DFT results

Task: estimate the SevenNet-0+D3(BJ) (machine-learned potential) result for a neutral Al antisite on the Ga site in scandium gallium aluminum oxide (ScGaAl$_2$O$_6$) [R3, No. 146] (40-atom supercell, referenced to the pure elements).
Answer: energy of formation -2.90 eV

Q: What does DFT (PBEsol) give for a neutral H interstitial defect in zirconium titanium nitride (ZrTi$_2$N$_3$) [P-3m1, No. 164] (24-atom supercell, referenced to the pure elements) (remark: doubtful: it includes the strain energy of another functional's geometry)?
A: The energy of formation is 1.55 eV.